HfSiO4 (I4_1/amd, #141), (F_O–H_i) defect complex, charge 0, C1 symmetry, atom: the defect's H, with 1 Si as neighbours / r2SCAN / Einstein frequency along the stiffest axis (all other atoms fixed): 2320 1/cm / ν̃_E (intermediate-stiffness axis, all other atoms fixed): 1364 1/cm / lowest principal Einstein frequency of the atom with the rest of the lattice held fixed: 739 1/cm
gas-phase reaction [Ge(NH2)2]2 → 2 Ge(NH2)2 / a collision-limit estimate on r2SCAN-D4//PBE0-D3(BJ) (remark: not checked against measurements) / log10 of the upper limit to the high-pressure-limit rate constant (s⁻¹) at 200 °C: 10.4 / log10 of the upper limit to the high-pressure-limit rate constant (s⁻¹) at 300 °C: 11.9 / log10 of the upper limit to the high-pressure-limit rate constant (s⁻¹) at 400 °C: 13.0
interfacial P at coincident Mo(110)/3C-SiC(111) (Si-terminated), one solute atom per 0.84 nm², matched at 6:5 surface cells, rotated by 19.5°, SiC strained by 2.3% and 0.2% / r2SCAN (remark: not checked against measurements; an idealized interface, with no sites tried inside the SiC; includes a transfer of charge that parted faces wouldn't have) / ΔE_seg^s, bulk Mo substitutional site → SiC fracture surface (negative if segregation is favored): -2.05 eV
shorted GaN thin-film capacitor (wurtzite structure, (0001) orientation) with MoN(0001) electrodes terminated by molybdenum, 8 cation planes thick, NiAs-type MoN strained to fit the film, single domain / PBEsol with a finer k-mesh on r2SCAN+rVV10 geometries (remark: the same calculation in r2SCAN+rVV10 missed its lab check; an interface reacted; carriers spilled into the film in r2SCAN+rVV10, so barriers and fields reflect a pinned band edge, not the interface; includes any change in the interface's bonding) / change in electron Schottky barrier height on polarization reversal (P away from minus toward the electrode): -0.54 eV
gas-phase ReOF3 fragmenting into ReOF2 and atomic fluorine / PBE0-D3(BJ)//ωB97X-D3(BJ) (remark: not checked against measurements) / D_0: 4.11 eV
[Ge(HO2)(OH)3(H2O)](aq) + H2O2(aq) = [Ge(HO2)2(OH)2(H2O)](aq) + H2O, ligand, in any protonation state: peroxide / ωB97M-V/SMD//B3LYP-D4 with 12 explicit outer waters plus a DLPNO-CCSD(T) correction found without them (remark: not checked against measurements, and ωB97M-V/SMD's mean absolute error on binding constants is 1.8 log units) / log10 equilibrium constant (25 °C): -2.9
gas-phase dissociation Zn(NMe2) → Zn + NMe2 / B2GP-PLYP-D3(BJ)//ωB97X-D3(BJ) (remark: not checked against measurements) / D_0: 0.43 eV
the gas-phase ion-pair formation e⁻ + ZrCl4(NHMe2) → ZrCl3(NHMe2)⁺ + Cl⁻ + e⁻ / PBE0-D3(BJ)//ωB97X-D3(BJ) (remark: not checked against measurements) / thermochemical threshold Eth(0 K): 7.05 eV
elementary step CH2CN* + * → CHCN* + H* on W(110) / optB88-vdW//rev-vdW-DF2 (remark: not checked against measurements) / reaction energy with each species adsorbed separately: -0.16 eV
monoclinic ZrO2 of space group P21/c doped with La at a 6.25% cation-site fraction and F at a 3.12% anion-site fraction, stress-free, one quasi-random Zr30La2O62F2 cell / r2SCAN+rVV10 / ⟨ε^S⟩, static relative permittivity: 20.2 / lowest principal clamped static permittivity ε^S: 16.9 / intermediate principal static dielectric constant (strain-clamped): 20.9 / largest principal static dielectric constant at fixed strain: 22.8
gaseous B(OiPr)2, name: diisopropoxoboron / B2GP-PLYP-D3(BJ)//ωB97X-D3(BJ) (remark: not checked against measurements) / IP_vert: 7.44 eV / adiabatic ionization energy: 5.43 eV / vertical electron affinity (VEA): 0.07 eV / adiabatic electron affinity (EA_a): 0.38 eV / VDE (anion): 0.78 eV
polar orthorhombic (Pca21) Hf0.5Zr0.5O2, stress-free, one quasi-random Hf16Zr16O64 cell, lowest unconstrained path found for polarization reversal in 32 formula units / HSE06 on r2SCAN+rVV10 geometries / calculated E_gap (at the transition state): 5.73 eV
bixbyite In2O3 (Ia-3), Fe on In's site, on the In site with 6 O neighbours at a mean 2.19 Å, net spin 4 μB at charge +1 and 5 μB at charge 0 / HSE06 / generalized coordinate change ΔQ, charge states +1/0: 2.21 amu^½ Å / max. atomic displacement, +1/0: 0.15 angstrom
indium gallium oxide (amorphous, 1 In per 5 Ga), O atom (bonded to 2 In and 2 Ga; 2.55 Å from the defect) at an O vacancy holding one H (charge -1; as H on metal; the missing O was bonded to 1 In and 3 Ga; nearest metals Ga at 1.5 Å, Ga at 2.1 Å, Ga at 2.1 Å, In at 2.3 Å and In at 3.5 Å) / LAK on r2SCAN geometries (remark: such values missed their lab check; a learned potential made the glass; metals trap two of the electrons, and in HSE06 such forms are almost never as stable as charge +1) / ¹⁷O quadrupole coupling constant (C_Q): -2.28 MHz
Al(C2H5)I* → Al(C2H5)* + I* on Al/Sc-terminated Al3Sc(111) / r2SCAN+rVV10//rev-vdW-DF2 (remark: this method puts whole depositions too far uphill) / reaction energy with each species adsorbed separately: -0.19 eV
InGaZnO4 (P2/m, #10), (Ga_Zn–v_In) defect complex, with its cations ordered, in its lowest form at each charge / HSE06 (remark: the supercell may bias an open shell's anisotropy; not checked against measurements) / shift of the defect formation energy on -1.5% hydrostatic volume change, q = -1, Fermi level pinned at the valence band maximum: -9 meV / shift of the defect formation energy on +1.5% hydrostatic volume change, q = -1, Fermi level pinned at the valence band maximum: -2 meV / formation energy at -2% (001) biaxial strain relative to the unstrained crystal, charge state -1, Fermi level at the valence band maximum: -212 meV / formation energy at +2% (001) biaxial strain relative to the unstrained crystal, charge state -1, Fermi level at the valence band maximum: 14 meV / formation energy change ΔE_form at the VBM for defect charge -1 (uniaxial stress ∥ [100], -1% strain): -46 meV / formation energy change ΔE_form at the VBM for defect charge -1 (uniaxial stress ∥ [100], +1% strain): 34 meV
gas-phase ion-pair formation e⁻ + ZnCl(OPh) → ZnCl⁻ + OPh⁺ + e⁻ / B2GP-PLYP-D3(BJ)//ωB97X-D3(BJ) (remark: not checked against measurements) / thermochemical threshold Eth(0 K): 9.38 eV
COH_ads on rhodium (111) / rev-vdW-DF2 / Bader net charge Q_ads: -0.18 e / work function change upon adsorption at one adsorbate per 1.01 nm²: -0.33 eV / upper end of the adsorbate's harmonic vibrational spectrum: 3544 1/cm
gaseous RuBr2(CO)2⁺, doublet, cation of: dibromodicarbonylruthenium / PBE0-D3(BJ)//ωB97X-D3(BJ) (remark: a ground state's spin is unsure) / ΔEel(doublet → quartet): 0.20 eV
gas-phase ion-pair formation e⁻ + RhMe(CO)2 → RhMe(CO)⁻ + CO⁺ + e⁻ / PBE0-D3(BJ)//ωB97X-D3(BJ) (remark: not checked against measurements) / thermochemical threshold Eth(0 K): 14.26 eV
MIM structure with a monoclinic ZrO2(010) dielectric, TiN(001) electrodes and 5.5 × 10¹⁴ cm⁻² of excess O, Zr atom (bonded to 8 O at 2.07 to 2.50 Å; 4.0 Å from the defect's centre; 3.1 Å into the monoclinic ZrO2(010) from the electrode's outer plane) at C on O's site (0.8 Å outside the electrode's outer plane) in a stack / r2SCAN (remark: one small model of the interface; includes a wider rearrangement of the stack; atoms move off their sites) / Bader atomic charge QB(Zr) in the electronic ground state: 2.69 e / number of screening electrons drawn onto the core-hole atom in states within roughly 1 eV of the Fermi energy: 0.57
Ti2N (P4_2/mnm, #136), tungsten diffusing by the vacancy mechanism, on Ti's site, paired with a vacancy of Ti / PBEsol on r2SCAN geometries (remark: the same calculation in r2SCAN missed its lab check) / activation energy of diffusion at a fixed vacancy concentration: 3.32 eV
the reaction Cu(CH3C(CH2)CH3)* → Cu* + CH3C(CH2)CH3* on Al-terminated θ-CuAl2(001) / harmonic transition-state theory on RPBE//rev-vdW-DF2 (remark: the saddle has no imaginary mode on a rigid slab; the saddle is mainly another motion than the bond's breaking) / log₁₀ of the forward rate constant kf (s⁻¹) at 200 °C: 2.2 / log₁₀ of the forward rate constant kf (s⁻¹) at 300 °C: 3.8 / log₁₀ of the forward rate constant kf (s⁻¹) at 400 °C: 5.0
P42/nmc tetragonal Hf0.5Zr0.5O2, Cr on 6.25% of cation sites, compensating O vacancies on 1.56% of O sites, stress-free, one quasi-random Hf15Zr15Cr2O63 cell / r2SCAN+rVV10 (remark: this method missed its lab check; the tetragonal cell is distorted, and is tetragonal only on average) / ⟨ε^S⟩, static relative permittivity: 35.6 / lowest principal clamped static permittivity ε^S: 19.6 / intermediate principal static dielectric constant (strain-clamped): 38.7 / largest principal static dielectric constant at fixed strain: 48.4